First-principles data

1. amorphous HfO₂ with 6.7 OH/nm², reaction O-H* + HfCl4 → O-HfCl3* + HCl at a full inhibitor layer of 1,2-ethanedithiol (bound by ethanedithiol + OH* → C2H5S2* + H2O; 3.3 per nm²), supercell area 1.19 nm², p_gas = 10 Pa: transition-state theory on ωB97M-V//r2SCAN+rVV10 (remark: not checked against measurements; an unconfirmed saddle; one patch of a glass that a learned potential made; the separated products may be too high; with estimated vibrations) log10 of net reaction events per site per second at 150 °C, disregarding competing reactions -0.7, log10 of net reaction events per site per second at 250 °C, disregarding competing reactions -0.1, log10 of net reaction events per site per second at 350 °C, disregarding competing reactions -0.3
2. amorphous SiO₂ with 4.1 OH/nm², reaction [C4H9O3P]H* + Ru(EtCp)(dmpd) → [C4H9O3P]Ru(EtCp)* + Hdmpd (Ru(EtCp)(dmpd) = (2,4-dimethylpentadienyl)(ethylcyclopentadienyl)ruthenium) at a full inhibitor layer of butylphosphonic acid (bound by BuPO3H2 + OH* → PC4H10O3* + H2O; 3.4 per nm²), supercell area 1.45 nm², p_gas = 10 Pa: transition-state theory on r2SCAN+rVV10 (remark: not checked against measurements; a higher saddle may lie on the way; an unconfirmed saddle; one patch of a glass that a learned potential made; the separated products may be too high; the slab has a lower form; with estimated vibrations) log10 of net reaction events per site per second at 250 °C, disregarding competing reactions -9.3, log10 of net reaction events per site per second at 350 °C, disregarding competing reactions -7.9
3. clean Ru(0001), reaction Ru(acac)3 → C15H20O6Ru* + H* (by C-H scission; Ru(acac)3 = tris(acetylacetonato)ruthenium) at a full inhibitor layer of acetic acid (bound by AcOH → C2H3O2* + ½ H2; 7.6 per nm²), less one molecule per cell,, supercell area 1.57 nm², p_gas = 10 Pa: transition-state theory on optB88-vdW//r2SCAN+rVV10 (remark: not checked against measurements; with estimated vibrations) activation energy for reaction out of the adsorbed state from the Arrhenius equation at 250 °C 1.29 eV, decadic logarithm of the rate coefficient in s⁻¹ for reaction out of the adsorbed state at 250 °C -3.4, log10(k_rev/s⁻¹) at 250 °C 9.8, log10 of the reactive sticking coefficient at 250 °C -10.8
4. pristine (100) surface of TiN, reaction RuCpEt(CO)2 → Ru(C5H5)(CO)2* + Et* (RuCpEt(CO)2 = dicarbonyl(cyclopentadienyl)(ethyl)ruthenium), surface cell area 1.16 nm²: r2SCAN+rVV10 (remark: a structure isn't fully relaxed) partial charge of the reacting Ru atom at the transition state from Bader analysis 0.76 e, partial charge of the reacting C atom at the transition state from Bader analysis -0.33 e
5. bare W(110), reaction HfCl4 → HfCl3* + Cl* at a full inhibitor layer of butylsilane (bound by SiH3(nBu) → SiC4H11* + ½ H2; 4.7 per nm²), 1.48 nm² cell, gas at 10 Pa: transition-state theory on r2SCAN+rVV10 (remark: not checked against measurements; from a constrained structure, not a true saddle; other bonds change too; the top may be a constrained point on the way into the layer; with estimated vibrations) activation energy for reaction out of the adsorbed state from the Arrhenius equation at 250 °C 1.38 eV, lg(A/s⁻¹) for the forward reaction of the adsorbed reactant, T = 250 °C 11.6, decadic logarithm of the rate coefficient in s⁻¹ for reaction out of the adsorbed state at 250 °C -1.6, log10(k_rev/s⁻¹) at 250 °C 4.6, lg(rf / s⁻¹) per site, reverse reaction excluded, T = 250 °C -11.6
6. clean Cu(111), reaction Hf(MeCp)2Me2 → Hf(MeCp)Me2* + MeCp* (Hf(MeCp)2Me2 = dimethylbis(methylcyclopentadienyl)hafnium), supercell area 1.48 nm², p_gas = 10 Pa: transition-state theory on rev-vdW-DF2//r2SCAN+rVV10 (remark: this method missed its lab check on sticking probabilities; the product can fall back, so it assumes a further step that takes 1 s; the saddle may be that of another motion; with estimated vibrations) log10 of net reaction events per site per second at 150 °C, disregarding competing reactions -9.6, log10 of net reaction events per site per second at 250 °C, disregarding competing reactions -8.4, log10 of net reaction events per site per second at 350 °C, disregarding competing reactions -8.9, log10 of net reaction events per site per second at 450 °C, disregarding competing reactions -9.6